Computed values

(0001)-oriented alpha-quartz SiO$_{2}$ substrate with 9.7 geminal surface hydroxyls per nm², ordered monolayer of the silanetriol C8H20O3Si (O-H* + R-Si(OH)3 → O-Si(OH)2R* + H2O, R = octyl) by rev-vdW-DF2 (remark: this kind of calculation missed its lab check; the silanes aren't cross-linked) → packing density with the lowest energy per molecule (out of 3.25 and 4.87) 3.25 molecules/nm²
bare anatase TiO2(101), ordered monolayer of the carboxylic acid C7H6O2 (R-COOH → RCOO* + H*, R = phenyl, H* on a surface anion) by optB88-vdW on rev-vdW-DF2 geometries (remark: this kind of calculation missed its lab check; at one density or more, protons moved, so the layer isn't quite the equation's product) → packing density with the lowest energy per molecule (out of 2.58, 3.45 and 5.17) 3.45 molecules/nm²
clean (-111) surface of monoclinic ZrO$_{2}$, ordered monolayer of the amine C8H19N (R-NH2 → RNH2*, R = octyl) by r²SCAN+rVV10 on rev-vdW-DF2 geometries (remark: this kind of calculation missed its lab check) → packing density with the lowest energy per molecule (out of 2.25 and 4.51) 2.25 molecules/nm²
clean (111) facet of Cu$_{2}$O, ordered monolayer of the thiol C6H5F9S (R-SH → RS* + H*, R = 1H,1H,2H,2H-perfluorohexyl, H* on a surface anion) by BEEF-vdW on rev-vdW-DF2 geometries (remark: this kind of calculation missed its lab check; a non-stoichiometric surface may be more stable; at one density or more, includes a rearrangement of the surface) → packing density with the lowest energy per molecule (out of 1.61, 2.15 and 3.23) 1.61 molecules/nm²